Computed values

Formula; Symmetry; Method; Direct optical absorption onset E_onset at 1 μm⁻¹ [eV]; Calculated E_onset − E_g [eV]; Direct optical absorption onset E_onset at 10 μm⁻¹ [eV]; Linear absorption coefficient (direct transitions, 589 nm) [per μm]; Maximum theoretical PV efficiency for a 0.5-micrometer-thick absorber (direct absorption only) [%]
LaCr3(BO3)4; R32; r2SCAN+U shifted to the HSE06 gap; 4.92; 0.22; 5.27; 0.00; 0.0
Mo3TlFr2F12; R-3m, #166; r2SCAN+U shifted to the HSE06 gap; 4.36; 1.03; 5.62; 0.00; 0.1
Co2GeF8; P-1; r2SCAN+U shifted to the HSE06 gap; 5.27; 0.29; 7.09; 0.00; 0.0
C7H8CdN4O5S; P2_1, #4; r2SCAN+rVV10 shifted to the HSE06 gap; 5.04; 0.16; 5.18; 0.00; 0.0
scheelite-type PbWO4; I41/a; r2SCAN shifted to the HSE06 gap; 4.55; 0.12; 4.57; 0.00; 0.0
GaPbLiF6; P312, #149; r2SCAN shifted to the HSE06 gap + SOC; 5.83; 0.03; 6.16; 0.00; 0.0
TlCsB2Cl8; R-3, #148; r2SCAN shifted to the HSE06 gap + SOC; 5.31; 0.00; 5.44; 0.00; 0.0
NaLaGa4S8; Fddd; r2SCAN shifted to the HSE06 gap; 3.85; 0.63; 4.23; 0.00; 0.3
GaYTeO6; P-31c, #163; r2SCAN shifted to the HSE06 gap; 5.63; 0.31; 6.14; 0.00; 0.0
C6H14N4O4S; C2/c, #15; r2SCAN+rVV10 shifted to the HSE06 gap; 6.51; 0.08; 6.82; 0.00; 0.0
KAg2CrCl6; R3; r2SCAN+U+rVV10 shifted to the HSE06 gap; 2.98; 0.02; 3.32; 0.00; 4.5
LuCmV2O8; I-4m2, #119; r2SCAN shifted to the HSE06 gap; 4.27; 0.30; 4.74; 0.00; 0.0
RbK2PdF6; P21/c; r2SCAN shifted to the HSE06 gap; 2.92; 0.11; 5.84; 0.00; 1.0
ScAgTl2Cl6; I4/m, #87; r2SCAN+rVV10 shifted to the HSE06 gap; 4.67; 0.17; 4.71; 0.00; 0.0
WTlRbS4; P2_1/m, #11; r2SCAN+rVV10 shifted to the HSE06 gap; 3.04; 0.24; 3.16; 0.00; 3.9
TaMg2N3; Cmc2_1, #36; r2SCAN shifted to the HSE06 gap; 4.75; 0.58; 5.13; 0.00; 0.0